First-principles data

1. yttrium silver oxide YAgO3 (Pbcm): DFT (r2SCAN) field gradient Vzz (Y) 6.59 ×10²¹ V/m², field gradient's asymmetry (Y) 0.68, field gradient Vzz (Ag) 1.71 ×10²¹ V/m², field gradient's asymmetry (Ag) 0.07
2. nickel platinum germanide Ni7Pt4Ge (Cm): DFT (r2SCAN) plasma frequency 4.28 eV, rms Fermi velocity 3.41 ×10⁵ m/s, resistivity times mean free path 11.0 ×10⁻¹⁶ Ω m², lowest plasma frequency 3.51 eV, highest plasma frequency 5.07 eV, resistivity times mean free path along best axis 7.17 ×10⁻¹⁶ Ω m²
3. Sc4In (I4/m): DFT (r2SCAN) interband ε2 (3 eV) 9.0, interband ε2 (5 eV) 6.1
4. sodium strontium chloride Na5SrCl7 (Cmcm): DFT (r2SCAN) electron mass (along a) 0.42 m_e, electron mass (along c) 0.54 m_e, electron mass (along b) 0.55 m_e
5. SrHTe (R3m): r2SCAN+rVV10 electron density of states mass 1.6 m_e, effective density of conduction states at 300 K 5.1e+19 per cm³, distance to the next conduction band 0.98 eV, hole mass 0.74 m_e, hole density of states mass 1.3 m_e, effective density of valence states at 300 K 3.8e+19 per cm³
6. thallium mercury manganese chloride TlHg2MnCl8 (P-1): r2SCAN+U+rVV10 shifted to the HSE06 gap calculated onset above band gap 0.06 eV, onset of direct absorption at 10 per μm 3.03 eV, direct absorption at 589 nm 0.00 per μm, efficiency of an ideal solar cell 0.5 μm thick by direct absorption 15.1 %
7. Mg-Zn-Al compound MgZnAl3 (P2_1/m): DFT (r2SCAN) absorption of a small sphere in water (400 to 700 nm) 4.4 μm²/μm³, absorption of a small sphere in water (700 to 1350 nm) 1.4 μm²/μm³
8. chromium iridium carbide Cr2IrC (P6_3/mmc): DFT (r2SCAN) magnetic moment 0.00 μB/atom
9. Al2O3 (C2/c): DFT (r2SCAN) elastic constant (C11) 336 GPa, elastic constant (C12) 161 GPa, elastic constant (C13) 163 GPa, elastic constant (C22) 332 GPa, elastic constant (C23) 168 GPa, elastic constant (C33) 301 GPa
10. Zr-Nb compound Zr2Nb (P4/nmm): DFT (r2SCAN) absorption of a small sphere in water (400 to 700 nm) 16 μm²/μm³, absorption of a small sphere in water (700 to 1350 nm) 4.1 μm²/μm³
11. AuAs2Te (P2/m): DFT (r2SCAN) interband ε2 (0.5 eV) 78, interband ε2 (0.75 eV) 56, interband ε2 (1 eV) 41, interband ε2 (1.25 eV) 36, interband ε2 (1.5 eV) 29, interband ε2 (2 eV) 15
12. Zr-Ti-Co compound ZrTi2Co3 (P4/mmm): DFT (r2SCAN) quadrupole coupling size (Ti) 3.21 MHz, highest NQR line (Ti) 0.687 MHz
13. NiGeSbO6 (P-31c): hybrid DFT (HSE06) sizes of the largest moments within atomic spheres (Ni) 1.78 μB, sizes of the largest moments within atomic spheres (O) 0.42 μB
14. CoGeS (P2_1/c): DFT (r2SCAN) bulk modulus 139 GPa
15. strontium germanide Sr3Ge4 (Immm): DFT (r2SCAN) mean interband ε2 from 800 to 2500 nm 16
16. Ho6Ni2Ga (Immm): DFT (r2SCAN) mean Bader charge (Ho) 0.96 e, mean Bader charge (Ni) -1.83 e, mean Bader charge (Ga) -2.09 e